Simulation summary

Pb2LiCuS2F2 (P-4m2) by r2SCAN => V/N 17.2 A^3/atom
Ca2MgAu2 (Immm) by PBEsol => formation energy -0.66 eV per atom
RhCo₃ (P6̄m2), [0001] axis strained uniaxially by +0.5% by PBEsol => density of states within about 0.2 eV of the Fermi energy 1.113 states/eV per atom, mean carrier speed at the Fermi energy 2.935 10⁵ m/s, spin polarization ratio near the Fermi energy -24.39 %, maximum local spin moment 1.729 μB, E_strain 0.290 meV atom⁻¹, σ_uniaxial (tensile > 0) 1.875 GPa
Ta₂Pt₂AlIn (P4̄m2) by LDA => V/N 18.5 A^3/atom
KLiZn₃O₄ (Cm) by SG4 => hole conductivity effective mass (directional harmonic mean) 1.013 m0
Hf2IrAl5 (C2/m) by v2-sregTM => density of states within about 0.2 eV of the Fermi energy 0.434 states/eV per atom
β-Mo₂N, +2.4% [110] uniaxial strain, lateral dimensions fixed by r2SCAN => density of states within about 0.2 eV of the Fermi energy 0.679 states/eV per atom, E_strain 10.98 meV atom⁻¹, σ_uniaxial (tensile > 0) 12.05 GPa
ZrTa₂SiC₄ (R3m) by PBEsol => density of states within about 0.2 eV of the Fermi energy 0.204 states/eV per atom